Simulation summary

* α-cristobalite SiO2(101) surface with 4.9 single silanol groups per nm², band of the antisymmetric Si-O stretch of O bonded to two Si (one mode per cell) at the reacting site after the step O-H* + SiMe3(OMe) → O-SiMe2(OMe)* + CH4, 1.6 nm² cell: DFT-PBEsol (remark: such values missed their lab check in r2SCAN+rVV10; the product may have lower forms) harmonic wavenumber 1160 cm-1
* hydroxylated monoclinic HfO2(-111), with 2.3 terminal OH and 2.3 bridging OH per nm², band of the skeletal bend at C bonded to C and three F (mixed with the antisymmetric C-F stretch of CF bonded to C and two F; skeletal bend at C bonded to C and two O; the 2nd highest in wavenumber of 4 such; one mode per cell) at the reacting site after the step OH* + CF3COOH → O2CCF3* + H2O, 1.3 nm² cell: r²SCAN+rVV10 (remark: such values missed their lab check in r2SCAN+rVV10; the product may have lower forms) harmonic wavenumber 618 cm-1, harmonic wavenumber with D in place of H 619 cm-1
* β-Si3N4(0001) surface terminated with 6.0 NH2 and 6.0 NH per nm², band of the N-H stretch of weakly hydrogen-bonded NH bonded to Ru and Si (one mode per cell) at the reacting site after the step N-H* + RuCp2 → N-Ru(C5H5)* + CpH, 1.5 nm² cell: HSE06-D3(BJ) (remark: such values missed their lab check in r2SCAN+rVV10; the product may have lower forms) harmonic wavenumber 3601 cm-1
* amorphous InGaZnO4 with 6.9 OH per nm², band of the O-H stretch of OH bonded to Ga (one mode per cell) at the reacting site after the step O-H* + O-AlCl2* → (O)2AlCl* + HCl (earlier: AlCl3 monomer binds at O-H and loses Cl as HCl), 1.2 nm² cell: DFT-PBEsol (remark: such values missed their lab check in r2SCAN+rVV10; one small patch, and a learned potential made the glass; other bonds also changed, which the equation doesn't show; the product may have lower forms) harmonic wavenumber 3724 cm-1
* hexagonal La2O3, fluorine-on-oxygen substitution adjacent to an aluminum-on-lanthanum substitution (F(O)–Al(La)), charge +1, at a 6-fold site of O, Cs symmetry, local vibrational mode: the 3rd highest of 4, mostly of atoms other than the defect's Al and F: PBEsol at r²SCAN's lattice (remark: its lab check passed, but had no case like this) harmonic wavenumber (70-site cell, one k-point) 635 cm-1
* hydroxylated α-Al2O3(0001) surface with 15.3 bridging OH groups per nm², loss peak (mostly the O-H stretch of hydrogen-bonded OH bonded to two Al) in the infrared difference spectrum (after less before, reacting groups only, field normal to the surface, 20 cm-1 line width) of the step O-SiMe3* + Al2Me6 → O-Al2Me5* + SiMe4 (earlier: SiMe3(NMe2) binds at O-H and loses NMe2 as HNMe2), 1.4 nm² cell: r²SCAN+rVV10 (remark: such values missed their lab check in r2SCAN+rVV10; the product may have lower forms) harmonic wavenumber 3861 cm-1
* otherwise H-covered Si(110), band of the bend of SiH bonded to three Si (4 modes per cell) at the reacting site after the step Ga(CH3)3(g) → Ga(CH3)2* + CH3* (at two bonded surface atoms (bare Si and bare Si)), 1.3 nm² cell: DFT-PBEsol (remark: the product may have lower forms) harmonic wavenumber (intensity-weighted mean) 590 cm-1
* iridium(111) carrying a quarter monolayer of oxygen in fcc hollows, (2×2), band of the C-H stretch of CH bonded to two C and Ru (5 modes per cell) at the reacting site after the step RuCp2 → Ru(C5H5)* + C5H5*, 1.0 nm² cell: rev-vdW-DF2 (remark: such values missed their lab check in r2SCAN+rVV10; the product may have lower forms) harmonic wavenumber (intensity-weighted mean) 3147 cm-1
* clean Mo(110), loss peak (mostly the C-H stretch of CH3 bonded to C; the higher in wavenumber of 2 such) in the infrared difference spectrum (after less before, reacting groups only, field normal to the surface, 20 cm-1 line width) of the step Et* → CH2=CH2* + H* (earlier: Et is adsorbed alone), 1.1 nm² cell: r²SCAN+rVV10 (remark: such values missed their lab check in r2SCAN+rVV10; the product may have lower forms) harmonic wavenumber 3041 cm-1
* H–Ge(111) (one Ge–H bond per surface Ge), band of the torsion of CH3 bonded to N (mixed with the skeletal bend at Hf bonded to Ge and three N; Hf-N stretch of N bonded to two C and Hf; 5 modes per cell) at the reacting site after the step Ge-H* + Hf(NMe2)4 → Ge-Hf(NMe2)3* + HNMe2, 1.2 nm² cell: r²SCAN+rVV10 (remark: the product may have lower forms) harmonic wavenumber (intensity-weighted mean) 338 cm-1, harmonic wavenumber with D in place of H 259 cm-1
* bare Ru(0001), band of the C-H stretch of CH bonded to two C and two Ru (one mode per cell) at the reacting site after the step RuCp2 → Ru(C5H5)* + C5H5*, 1.0 nm² cell: rev-vdW-DF2 (remark: such values missed their lab check in r2SCAN+rVV10; the product may have lower forms) harmonic wavenumber 3045 cm-1